DFT results

[r²SCAN+rVV10] β-Si3N4(0001) with surface densities of 6.0 nm⁻² for NH2 and 6.0 nm⁻² for NH, gain peak (mostly the N-H stretch of hydrogen-bonded NH2 bonded to Si; the higher in wavenumber of 2 such) in the infrared difference spectrum (after less before, reacting groups only, field normal to the surface, 20 cm-1 line width) of the step N-HfCl(NH2)2* + NH3 → N-Hf(NH2)3* + HCl (earlier: HfCl4 binds at N-H and loses Cl as HCl, then NH3 replaces the grafted group's Cl with NH2, releasing HCl (twice)), lateral cell size 1.5 nm² (remark: not checked against measurements; the product may have lower forms): ΔI_IR gained per cell (equal-height single line) = 28 km/mol
[DD-PBE0 on HSE06 geometries] α-Al2O3 (R-3c), Os-for-Al substitution (OsAl), charge 0, spin 1/2, about C3 symmetry, nucleus: Al with 6 O at 1.85 to 1.99 Å, 3.55 Å from the atom with the most spin, mean of 3 alike: ²⁷Al C_Q = -3.64 MHz, net spin within the atom's Voronoi cell = 0.001 electrons
[r2SCAN meta-GGA] gallium zinc oxide (amorphous, 1 Ga per 5 Zn), Zn atom (neighbours O at 1.88, 1.89 and 1.94 Å; nearest metal Zn at 2.80 Å; 2.35 Å from the defect) at an O vacancy (charge +2; the missing O was bonded to 1 Ga and 3 Zn; nearest metals Zn at 1.8 Å, Zn at 2.1 Å, Zn at 2.3 Å, Ga at 2.5 Å and Zn at 3.2 Å) (remark: such values missed their lab check; a learned potential made the glass): ⁶⁷Zn quadrupolar coupling constant C_Q = 52.9 MHz, η (EFG) = 0.34
[HSE06 hybrid DFT] SiO2 on fully strained Si0.5Ge0.5(001) (a_∥ = a_Si), Si dangling bond (backed by two Si and one Ge, a model of the Pb1 centre) near the interface, 1.0 Å into the Si0.5Ge0.5 from interface 1, total charge 0, reaction: Si• + HCl → Si-Cl + H (remark: one path at one site in one model; a route with other bond changes is lower; not checked against measurements): E_TS − E_IS = 1.68 eV, activation energy for the reverse reaction, E_a,r = 0.39 eV
[r2SCAN meta-GGA] TiSi2 (Fddd), Co diffusion by exchange with a vacancy, from substitutional Co on the Si sublattice plus an Si vacancy, the most stable pair having Co on an Ti site, lattice parameters a < b < c: QTAIM charge of Co in the ground-state configuration = -0.49 e, Co magnetic moment in the lowest-energy configuration = 0 μB, ground-state relaxation volume = -6.3 Å3, shortest Co–Si interatomic distance in the most stable configuration = 2.35 Å, shortest Co–Ti interatomic distance in the most stable configuration = 2.52 Å
[r²SCAN+rVV10 on rev-vdW-DF2 geometries] bare monoclinic HfO2(001), ordered monolayer of the thiol C6H5F9S (R-SH → RS* + H*, R = 1H,1H,2H,2H-perfluorohexyl, H* on a surface anion) (remark: not checked against measurements; the surface may rebuild to a lower form; a small difference, which magnifies errors; at one density or more, includes a rearrangement of the surface): grafting energy per additional molecule between grafting densities of 1.90 and 2.53 nm⁻² (negative = favourable) = -1.6 eV
[ωB97M-V//r²SCAN+rVV10] atomic N adsorbed on zinc-blende ZnS(110), with one H2S for each top Zn, a third of them split into SH and H, areal density of adsorbates: 0.82 nm⁻² (remark: not checked against measurements; the surface is metastable, as it has a lower form; at best metastable, as a reacted form is lower in r2SCAN+rVV10): E_ads (negative for stable adsorption) = -1.99 eV, E_ads (vs. ½ N2) = 3.01 eV
[r²SCAN on r²SCAN+rVV10 geometries] 2H-stacked MoS2 (P63/mmc) in which nitrogen substitutes for 2.08% of the sulfur atoms (impurity density 7.7×10²⁰ cm⁻³), bulk layered compound, periodic impurities in the neutral charge state, lattice vectors from r2SCAN+rVV10 before doping, SOC off (remark: not checked against measurements): doping-induced shift of the lowest sublevel of the split valence band edge = -0.606 eV, spectral weight in the lowest-energy level arising from valence band edge splitting = 16 %, shift caused by doping in the second lowest of the levels split from the top of the valence band = 0.162 eV, spectral weight of the second-lowest sublevel of the split valence band edge = 80 %
[LC-ωPBE-D3(BJ)/SMD//B3LYP-D4] aqueous cleavage of the Si-H bond of SiH(CH3)2-H (a cluster model of hydrogen-rich SiC or SiCO) by F⁻, associative attack at 1 molar etchant, with 3 more water molecules included explicitly (remark: this method missed its lab check; a structure keeps a stray imaginary mode): Gibbs free energy of the first intermediate (adduct) relative to the separated reactants at 25 °C = 92.3 kJ mol⁻¹
[PBEsol on HSE06 geometries] GaAs, B-for-Ga substitution neighboring an O-for-As substitution (BGa–OAs), charge 0, spin 1/2, about C3v symmetry, nucleus: Ga with 4 As at 2.46 Å, 7.62 Å from the atom with the most spin, mean of 3 alike (remark: this charge is never the stable one; the isotropic part lacks core polarization): A_iso(⁶⁹Ga) = 37.3 MHz, dipolar hyperfine coupling T(⁶⁹Ga) (A∥ = A_iso + 2T) = 0.98 MHz
[HSE06 hybrid DFT] monoclinic ZrO2, Ir-for-Zr substitution (IrZr), charge -2, spin 1/2, about C1 symmetry, nucleus: Zr with 7 O at 2.06 to 2.29 Å and 1 Ir at 2.83 Å, 2.83 Å from the atom with the most spin (remark: not checked against measurements; this charge is never the stable one): ⁹¹Zr quadrupole coupling constant C_Q = -18.4 MHz, quadrupole asymmetry parameter = 0.49
[harmonic transition-state theory on optB88-vdW//rev-vdW-DF2] Ni(CH2CHCH2)2* → Ni(CH2CHCH2)(CH2CCH2)* + H* over Si-terminated NiSi2(111) in the presence of 5.2 CH2CHCH2 per nm², simulation cell of 1.15 nm² in the surface plane (remark: the same calculation in rev-vdW-DF2 missed its lab check on clean surfaces' barriers; the layer has a lower arrangement that the search missed; the surface itself rearranges; the search may have missed a lower arrangement of the layer; may be too fast, as any rise to the separated fragments isn't counted): log10 of the reactive sticking probability at 300 °C, assuming no blocking by the layer = -21.3
[BEEF-vdW on rescaled rev-vdW-DF2 geometries] inward diffusion of N at the Mo/Si-terminated tetragonal MoSi2(110) surface, the most weakly bound atom of an adsorbed layer of 5.6 N atoms/nm² (3 per cell), with the others left on the surface, from its most stable site up to 2.15 Å deep to that 2.15 to 4.3 Å deep (remark: not checked against measurements; metastable, as a structure with another adatom moved lies lower; not the effective barrier, as the route passes a lower minimum that would trap the atom): E_TS − E_IS without zero-point energy = 2.25 eV
[r2SCAN meta-GGA] Ga2O3 in the amorphous phase, Ga atom (bonded to 4 O; 3.04 Å from the defect) at interstitial H (charge -1; as H on metal; nearest metals Ga at 1.5 Å, Ga at 2.5 Å, Ga at 2.8 Å, Ga at 3.0 Å and Ga at 3.2 Å) (remark: such values missed their lab check; a learned potential made the glass; usually not the lowest form at this charge; includes a lasting rearrangement of the glass): ⁷¹Ga quadrupolar coupling constant C_Q = -7.3 MHz, η (EFG) = 0.50
[rev-vdW-DF2] SiHCl2 adsorbed on Co/Si-terminated CoSi(100) precovered with 3.4 CH2CHCH2 per nm², 1.17 nm² cell (remark: the layer rearranges into a higher form than its reference, and a lower one may exist): adsorbate net charge from Bader charge analysis = -0.23 e, ΔΦ_ads = 0.27 eV, highest adsorbate normal-mode frequency (harmonic approximation) = 2043 cm⁻¹
[rev-vdW-DF2] Q³ α-cristobalite SiO2(101) surface (4.9 SiOH nm⁻²), band of the rock of CH3 bonded to In (mixed with the motion of the slab's own bonds; 3 modes per cell) at the reacting site after the step O-SiMe3* + InMe3 → O-InMe2* + SiMe4 (earlier: SiMe3(NMe2) binds at O-H and loses NMe2 as HNMe2), lateral cell size 1.6 nm² (remark: such values missed their lab check in r2SCAN+rVV10; the product may have lower forms; less sure, as it couples to atoms that were held): intensity-weighted harmonic frequency ΣI_iω_i/ΣI_i = 727 cm⁻¹
[rev-vdW-DF2] reaction chd* → cyclo[CH2CHCHCHCHCH]* + H* on Mo(110) precovered with 2.3 (Cp) per nm², 1.75 nm² cell, chd: 1,3-cyclohexadiene (remark: this method missed its lab check on clean surfaces' barriers; any barrier to entering the layer is left out): apparent activation barrier, referenced to the gas-phase reactant = -2.00 eV
[LC-ωPBE-D3(BJ)/SMD//B3LYP-D4] aqueous acid attack by H3O⁺ on cluster-modeled Ta2O5 (TaO(OH)2-OTaO(OH)2) with hydrolytic Ta-O bond rupture, hydrolysis reaction, 3 additional explicit waters, etchant concentration 1 mol/L (remark: this method missed its lab check; the change with temperature is unreliable; the metal has fewer neighbors than in many solids, so may react far more easily than its film; the metal may hold too few waters; ωB97M-V's barriers on metals are below measured ones; forms with a further bridge, which can be much lower, were left out): log10 of the per-bond transition state theory rate in s⁻¹ at 80 °C in 1 M etchant = 2.6, log10 of the per-bond transition state theory rate in s⁻¹ at 160 °C in 1 M etchant = 4.4
[r2SCAN meta-GGA] indium zinc oxide (amorphous, 1 In per 1 Zn), Zn atom (bonded to 4 O; 3.20 Å from the defect) at an O vacancy (charge 0; the missing O was bonded to 3 In; nearest metals In at 2.0 Å, In at 2.3 Å, In at 2.6 Å, Zn at 3.2 Å and Zn at 3.3 Å) (remark: such values missed their lab check; a learned potential made the glass; it may ionize in a larger cell): ⁶⁷Zn quadrupolar coupling constant C_Q = 22.1 MHz, η (EFG) = 0.68
[r2SCAN meta-GGA] GaN, P-for-N substitution neighboring interstitial F (P_N–F_i), total spin moment of 1 μB in the 0 charge state and 0 μB in the -1 charge state (remark: one charge is never the lowest (negative U); such energies were too low in their lab check): vertical emission energy for radiative capture of an electron by the defect in charge state 0 = 0.83 eV, vertical valence-band-to-defect transition energy, initial charge 0 = 1.53 eV
[RPBE ΔSCF on r²SCAN+rVV10 geometries] bare NiSi(010), in the setting Pnma, whose b is the shortest axis, N atom (bonded to 2 C and Si, and to Si of the surface) of intact adsorbed SiH2(NEt2)2, coverage 0.44 per nm² (remark: its lab check passed, but had no case like this; the thin slab distorts; the surface is metastable, as it has a lower form): N 1s binding energy (referenced to the Fermi level, calibrated to one measured line) = 399.64 eV
[r2SCAN meta-GGA] amorphous In-Zn oxide (In:Zn = 1:2), O atom (neighbours Zn at 1.97 Å (which has 4 O), Zn at 1.99 Å (4 O), Zn at 2.09 Å (4 O), In at 2.16 Å (5 O)), defect-free, quenched sample 4 (remark: not checked against measurements; a learned potential made the glass): initial-state contribution to the O 1s binding energy shift from the average over O atoms in the defect-free film = 0.16 eV
[HSE06 ΔSCF on r²SCAN+rVV10 geometries] fluorinated wurtzite ZnO(10-10) slab, 11.9 F per nm², surface Zn atom (bonded to O and 2 F, and to O of the adsorbate; 0.9 Å below the adsorbate-free surface's top heavy atom) beside intact adsorbed EtOH, adsorbed at an areal density of 0.75/nm² (remark: its lab check passed, but had no case like this; the surface is metastable, as it has a lower form): binding energy offset of the zinc 2p3/2 photoemission peak from the substrate's own peak = -0.08 eV
[rev-vdW-DF2//r²SCAN+rVV10] (2×2) reconstruction of clean InP(111)A, neutral C atom on P's site, 1.80 nm² slab cell (remark: r2SCAN+rVV10 missed its lab check; a carrier lies partly on the slab's underside; its electronic state is in doubt): E_seg (layer 6 → layer 2, fourfold site), negative if favorable = 0.13 eV
[r²SCAN+rVV10] adatom of Zr on free-standing monolayer ZrNCl (β) (remark: depends on the cell's size; the same atoms are lower as another defect; not checked against measurements): neutral defect formation energy (hcp zirconium reference) = 2.90 eV
[r2SCAN meta-GGA] InP, Cd-for-In substitution neighboring interstitial H (Cd_In–H_i), charge 0, C3v symmetry, local vibrational mode: the 2nd highest of 3 found about its light atoms, a bend or wag of H across its bond to P, 2-fold degenerate: ω_harm = 460 cm⁻¹, harmonic frequency calculated in the 64-atom host supercell with one k-point = 484 cm⁻¹
[LAK on r²SCAN geometries] amorphous 1:4:1 indium-gallium-zinc oxide, Ga atom (bonded to 5 O; to 4 O without the defect; 2.47 Å from the defect) at interstitial H (charge -1; as a hydroxyl; nearest metals Ga at 2.5 Å, Zn at 2.5 Å, Ga at 2.5 Å, Ga at 2.5 Å and Ga at 2.7 Å) (remark: such values missed their lab check; a learned potential made the glass; metals trap two of the electrons, and in HSE06 such forms are almost never as stable as charge +1; includes a lasting rearrangement of the glass): ⁷¹Ga quadrupolar coupling constant C_Q = -5.6 MHz
[LC-ωPBE-D3(BJ)/SMD//B3LYP-D4] aqueous cleavage of the Zn-O bond of Zn(OH)(H2O)2-OZn(OH)(H2O)2 (a cluster model of an oxide of In, Ga, Zn or Sn, such as IGZO or ITO) by two HF, 3 additional explicit water molecules, 1 M preassociated etchant, incoming ligand binds to the metal first (remark: this method missed its lab check; includes the metal's uptake of water; the metal may hold too few waters; forms with a further bridge, which can be much lower, were left out): Gibbs energy ΔG at 25 °C of the third intermediate referenced to the separated reactants (uncleaved bond, new ligand other than water at the metal centre) = -27.1 kJ mol⁻¹
[DFT (PBEsol)] Mg diffusion along the coincidence interface of Cu(111) with O-terminated α-quartz SiO2(0001), commensurate 4:1 interface supercell, rotated 0°, SiO2 strained 2.8%/2.8% (remark: the same calculation in r2SCAN missed its lab check; an idealized interface; the defect probably lies lower away from the interface): energy change on segregation from the lowest-energy site in bulk Cu (negative if energetically favourable) = -3.18 eV
[PBE0-D3(BJ)/SMD//B3LYP-D4 with no outer waters] aqueous conversion of [MoO2(C2HO4)2(H2O)] (distorted octahedral, singlet, ligand bound by 3 carboxyl O, protonated at carboxyl O ×2) to [MoO2(C2HO4)2] (octahedral, singlet, ligand bound by 4 carboxyl O, protonated at carboxyl O ×2), balanced by liquid water; ligand, in any protonation state: oxalate (remark: not checked against measurements): ΔG°(25 °C) = -11.2 kJ mol⁻¹
[r2SCAN meta-GGA] RuSi (Pm-3m), Mo diffusion by exchange with a vacancy, on the Ru sublattice, in a pair with one Ru vacancy (remark: not checked against measurements; an upper bound; activation energies built on it missed their lab check): migration barrier in all three dimensions = 3.63 eV, highest saddle-point energy for solute jumps, relative to the most stable solute–vacancy pair = 3.51 eV
[HSE06 hybrid DFT] α-quartz GeO2 (P3121), Hf on Ge's site next to P on Ge's site, charge 0, spin 1/2, about C1 symmetry, nucleus: Hf with 5 O at 1.92 to 2.23 Å, part of the defect, 4.63 Å from the atom with the most spin (remark: this charge is never the stable one): net spin within the atom's Voronoi cell = 0.005 electrons, integrated d spin density inside the atomic PAW sphere = 0.004 electrons